DFT results

Crystal; Space group; Method; Remark; Bulk modulus [GPa]; measured
ordered GaP0.5As0.5; P-4m2; GFN1-xTB (tight binding); -; 63; -
VTi2NiSi4; Pm; PET-OMat-S (machine-learned potential); -; 147; -
Fe5Co2Pd2Pt; Amm2; EAM (force field); doubtful: it relaxed to a cell whose proportions differ from the given one's by over 8%; 192; -
Sc2PI3; P4/mmm; PBE; -; 45; -
CO2; Fd-3m; PBE; -; 212; CO2 (I, Pa-3): bulk modulus = 6.1 GPa
Al2NP; R3m; LDA; -; 116; -
Cd2ZnTe3; Cm; Stillinger-Weber (force field); -; 46; -
CoNi3Si2; P-3m1; PET-OMat-S (machine-learned potential); -; 212; -
In4Al2As5Sb; Cm; PET-OMAD-S (machine-learned potential); -; 55; -
Li2SnWO6; P4/m; PBEsol; -; 150; -
Co3PtSi4; R3; PET-OMat-S (machine-learned potential); -; 206; -
InSbSe2Te; R3m; PBE+D3(BJ); -; 37; -